## trigonal Zn₃CdO₄ (P3m1, no. 156), neutral oxygen vacancy (V_{O}) (site 4 of 4), 32-atom supercell, referenced to the pure elements
DFT-PBE results
defect formation energy: 3.8 eV

## orthorhombic Ti₃WO₈ (Cmmm, no. 65), neutral oxygen vacancy (V_{O}) (site 2 of 3), 24-atom supercell, referenced to the pure elements
DFT-PBE results
defect formation energy: 5.5 eV